InGa3P2As2 (space group Pm) by r2SCAN => D_calc 4.882 g/cm3, average nearest-neighbour interatomic distance 2.421 Å, lattice parameter a 6.578 Å, lattice parameter b 3.983 Å, lattice parameter c 6.956 Å, angle β between the conventional lattice vectors a and c 90.12 degrees
SiSn (space group P3m1), -1.2% biaxial strain parallel to (10-10) by HSE06 => calculated band gap E_g 0.00 eV
ZrTa2Al4 (space group I4/mmm) by r2SCAN (remark: doubtful) => intrinsic resistivity at 300 K 35.9 μΩ-cm
CrSi2-type tantalum digermanide by HSE06 => calculated band gap E_g 0.00 eV; vs lab value: band gap 0 eV (C40, a metal, no gap)